Computed values

| Compound | Symmetry | Method | Mean distance from the V site to its 8 nearest neighbours [Å] |
|---|---|---|---|
| monoclinic Co3PtSi2V2 | Pm, #6 | r2SCAN | 2.505 |
| monoclinic Pt2SiV | P21/m, #11 | PBEsol | 2.658 |
| monoclinic Re2TaV | P2/m, #10 | PBE | 2.697 |